DFT results

Crystal & Space group & System & Theory & Result \\
\hline
HfS2 & - & sheet, -1.5% biaxial strain in its plane & r2SCAN & mean distance to the nearest neighbour 2.535 Å; height between the outermost atoms 2.918 Å; shortest distance from Hf to its first shell of neighbours 2.535 Å; longest distance from Hf to its first shell of neighbours 2.535 Å \\
TaNbCN & Pmm2, #25 & - & PET-OMat-S (machine-learned potential) & volume 11.3 Å³/atom \\
ThRh$_{2}$Si$_{2}$ & I4/mmm, #139 & +2.4% biaxial strain in (100), no Poisson relaxation & PET-OMat-S (machine-learned potential) & lowest optical phonon at the zone centre (negative if imaginary) 94.96 cm⁻¹ \\
cristobalite-type BPO$_{4}$ & - & - & PET-OMat-S (machine-learned potential) & shear modulus (Hill average) 68.00 GPa; Young's modulus (Hill average) 148.2 GPa; elastic constant C11 154.4 GPa; elastic constant C12 -38.47 GPa; elastic constant C13 44.85 GPa; elastic constant C33 163.1 GPa \\